First-principles data

Task: estimate the r2SCAN-L result for Cu<sub>3</sub>Ag<sub>2</sub>Co<sub>2</sub> [C2/m, monoclinic].
Answer: net moment 0.5 μB/atom

Task: estimate the DFT (PBEsol) result for the (10-10) surface plane of Cu<sub>3</sub>Ag<sub>2</sub>Co [P-3m1, trigonal] (film thickness 6.9 Å).
Answer: net moment 0.3 μB/atom

Task: estimate the DFT (PBEsol) result for the (1 0 0) surface plane of NiPtCoFe [I-4m2, tetragonal] (film thickness 3.7 Å).
Answer: net moment 1.5 μB/atom

Q: What does r2SCAN+D3(BJ) give for cesium hexachlororuthenate [Fm-3m]?
A: The net moment is 0.2 μB/atom.